Computed values

SnSiGe2O8 (P2, No. 3) was studied in GGA-PBEsol (remark: doubtful), where its orientationally averaged effective hole mass (harmonic average) equals 1.951 m0.